Simulation summary

We ran PBE+D3(BJ) on Mg7 S1 Se6 in #44 and found that its lowest ω_opt(Γ) (< 0 if imaginary) is 19.62 1/cm.
In experiments on BiFeO3 (perovskite), the saturation moment per atom is 0.01 μB (in a saturating field, 5 K, weak ferromagnetism of canted antiferromagnet, epitaxial film, SQUID magnetometry). We ran SCAN on rhombohedral bismuth ferrite in #161 (-1.5% biaxial strain in the (0001) plane) (remark: not the ground state) and found that its total magnetic moment per atom is 0.37 μ_B/atom.